Simulation summary

ordered Ta₀.₂₅Nb₀.₇₅O₂ (space group P2/m, No. 10)
functional: PW91
density of states within about 0.4 eV of the Fermi level: 0.446 states/eV per atom

RhIrO4 (space group Pmn21), +2.25% uniaxial strain along [100]
functional: RPBE
density of states within about 0.4 eV of the Fermi level: 0.517 states/eV per atom

FeCoB (space group Amm2)
functional: WC
density of states within about 0.4 eV of the Fermi level: 0.899 states/eV per atom
spin polarisation near the Fermi level: -33.69 %
largest spin moment on one atom: 2.121 μB

Au₅Ag₆In₃ (space group P3m1, No. 156)
functional: DFT (LDA)
density of states within about 0.4 eV of the Fermi level: 0.271 states/eV per atom

ZnCdPbO₃ (space group P4mm, No. 99), P = 3 GPa
functional: DFT (r2SCAN)
density of states within about 0.4 eV of the Fermi level: 0.044 states/eV per atom

Mo₃TiS₅Se₃ (space group P3m1, No. 156)
functional: DFT (r2SCAN)
density of states within about 0.4 eV of the Fermi level: 0.184 states/eV per atom

Mo₃ReS₈ (space group Pmm2, No. 25), (010) in-plane biaxial strain of +1.6%
functional: DFT (r2SCAN)
density of states within about 0.4 eV of the Fermi level: 0.311 states/eV per atom

ScMn₆Sn₃Si₃ (space group P6̄m2, No. 187), (0001) in-plane biaxial strain of +1.2%
functional: DFT-PBEsol
density of states within about 0.4 eV of the Fermi level: 0.596 states/eV per atom
spin polarisation near the Fermi level: 6.39 %
largest spin moment on one atom: 2.072 μB
energy relative to the unstrained cell: 3.564 meV/atom
mean in-plane stress, positive in tension: 3.402 GPa

SnGeSe4 (space group P21/c)
functional: DFT (LDA)
remark: doubtful
density of states within about 0.4 eV of the Fermi level: 0.265 states/eV per atom

Ta₃Nb₃CN₅ (space group P4mm, No. 99)
functional: rev-vdW-DF2
density of states within about 0.4 eV of the Fermi level: 0.414 states/eV per atom

Na₈IrPtO₈ (space group P4/m, No. 83), under uniaxial strain of +2.4% in the [110] direction
functional: DFT-PBEsol
remark: doubtful: a missing or small moment may come from starting with too little spin, or none
density of states within about 0.4 eV of the Fermi level: 0.772 states/eV per atom

yttrium dodecaboride (space group Fm3̄m, No. 225), lattice fixed to that of ZrB₁₂
functional: rSCAN
remark: doubtful
density of states within about 0.4 eV of the Fermi level: 0.070 states/eV per atom

NbW₃S₈ (space group P6̄m2, No. 187), (0001) in-plane biaxial strain of +1.2%
functional: PBE+D3(BJ)
remark: doubtful: the average over energy may be far from the value at the Fermi level itself, and can even change the other way
density of states within about 0.4 eV of the Fermi level: 0.190 states/eV per atom

Ti₃Co₃SiGe₂ (space group P6̄2c, No. 190)
functional: DFT-PBE
density of states within about 0.4 eV of the Fermi level: 0.776 states/eV per atom
spin polarisation near the Fermi level: 2.90 %
largest spin moment on one atom: 0.172 μB
energy relative to the P-6 order: 2.795 meV/atom

Ru₁₁Pt (space group Pmm2, No. 25), under uniaxial strain of +1.5% in the [100] direction
functional: DFT-PBE
density of states within about 0.4 eV of the Fermi level: 0.918 states/eV per atom
energy relative to the unstrained cell: 3.990 meV/atom
uniaxial stress, positive in tension: 6.270 GPa

Hf₂ZrC₃ (space group Cmcm, No. 63), (001) in-plane biaxial strain of -2.4%
functional: DFT-PBE
density of states within about 0.4 eV of the Fermi level: 0.139 states/eV per atom
energy relative to the unstrained cell: 28.67 meV/atom
mean in-plane stress, positive in tension: -15.57 GPa